| Compound | Space group | System | Method | Result |
|---|---|---|---|---|
| CuZrF6 | I4/m | - | PBEsol+DMFT | max. long-lived d moment (PM state) 0.966 Bohr magnetons; largest instantaneous d-shell moment m_inst 0.986 Bohr magnetons |
| gamma′-TiCo₃ | - | +0.75% strain applied along the [111] axis | PBEsol+DMFT | max. long-lived d moment (PM state) 0.340 Bohr magnetons; largest instantaneous d-shell moment m_inst 1.616 Bohr magnetons; quasiparticle mass renormalisation 1.636 |